{"formula": "Sc4SiS2", "sg": "R-3m", "xc": "r²SCAN", "magnetic moment per atom [μB per atom]": 0.21}
{"formula": "Sc₆HO", "sg": "P3̄1c, #163", "xc": "revTPSS", "magnetic moment per atom [μB per atom]": 0.00}
{"formula": "GaMg₂CuSe₄", "sg": "I4̄, #82", "xc": "r²SCAN", "magnetic moment per atom [μB per atom]": 0.00}
{"formula": "MgCdS2", "sg": "P-4m2", "xc": "HSE06", "magnetic moment per atom [μB per atom]": 0.00}